{"compound": "MgPb₂SeTe₂ (1 1 0) surface", "space_group": "I4mm, no. 107", "system": "6.3 Å thick", "method": "DFT-r2SCAN", "mean distance to the nearest neighbour [Å]": 2.829, "distance between the film's outermost nuclei [Å]": 3.511, "shortest distance between two atoms [Å]": 2.679}
{"compound": "PdNiGe2", "space_group": "Pmn21", "system": "(100) surface, 5.3 Å film", "method": "DFT-PBEsol", "mean distance to the nearest neighbour [Å]": 2.353, "distance between the film's outermost nuclei [Å]": 3.543, "shortest distance between two atoms [Å]": 2.295}
{"compound": "L10 PtFe (1 1 0) surface", "space_group": "P4/mmm, no. 123", "system": "11.4 Å thick", "method": "DFT-PBEsol", "mean distance to the nearest neighbour [Å]": 2.621, "distance between the film's outermost nuclei [Å]": 9.436, "shortest distance between two atoms [Å]": 2.601}
{"compound": "intermetallic ScVAl₂ (1 1 0) surface", "space_group": "Pmmm, no. 47", "system": "6.9 Å thick", "method": "DFT-PBEsol", "mean distance to the nearest neighbour [Å]": 2.626, "distance between the film's outermost nuclei [Å]": 5.115, "shortest distance between two atoms [Å]": 2.441}
{"compound": "zinc-blende BP", "space_group": "F-43m", "system": "(110) surface, 6.4 Å film", "method": "DFT-PBE", "mean distance to the nearest neighbour [Å]": 1.916, "distance between the film's outermost nuclei [Å]": 5.098, "shortest distance between two atoms [Å]": 1.893}
{"compound": "InGa2Al2P5", "space_group": "Imm2", "system": "(100) surface, 3.9 Å film", "method": "DFT-PBEsol", "mean distance to the nearest neighbour [Å]": 2.312, "distance between the film's outermost nuclei [Å]": 3.740, "shortest distance between two atoms [Å]": 2.278}
{"compound": "rutile VO2", "space_group": "P42/mnm", "system": "(100) surface, 11.3 Å film", "method": "DFT-PBEsol", "mean distance to the nearest neighbour [Å]": 1.843, "distance between the film's outermost nuclei [Å]": 11.04, "shortest distance between two atoms [Å]": 1.744}
{"compound": "intermetallic Al₂Ru (1 1 0) surface", "space_group": "Fm3̄m, no. 225", "system": "6.1 Å thick", "method": "DFT (LDA)", "mean distance to the nearest neighbour [Å]": 2.449, "distance between the film's outermost nuclei [Å]": 4.175, "shortest distance between two atoms [Å]": 2.428}
{"compound": "Si₂CGe (112̄0) surface", "space_group": "R3m, no. 160", "system": "3.6 Å thick", "method": "DFT-PBE", "mean distance to the nearest neighbour [Å]": 1.949, "distance between the film's outermost nuclei [Å]": 2.743, "shortest distance between two atoms [Å]": 1.818}
{"compound": "iron antimonide (FeSb₂)", "space_group": "Pnnm, no. 58", "system": "(0 1 0) face, 16.1 Å thick", "method": "DFT-PBEsol", "remark": "doubtful", "mean distance to the nearest neighbour [Å]": 2.502, "distance between the film's outermost nuclei [Å]": 14.83, "shortest distance between two atoms [Å]": 2.426}
{"compound": "cobalt chromium silicide (CoCrSi₂)", "space_group": "P2₁, no. 4", "system": "(1 0 0) face, 4.6 Å thick", "method": "DFT-PBE", "mean distance to the nearest neighbour [Å]": 2.266, "distance between the film's outermost nuclei [Å]": 3.596, "shortest distance between two atoms [Å]": 2.207}
{"compound": "VTl₂CS (112̄0) surface", "space_group": "P6̄m2, no. 187", "system": "6.9 Å thick", "method": "DFT-PBEsol", "mean distance to the nearest neighbour [Å]": 2.358, "distance between the film's outermost nuclei [Å]": 6.548, "shortest distance between two atoms [Å]": 1.779}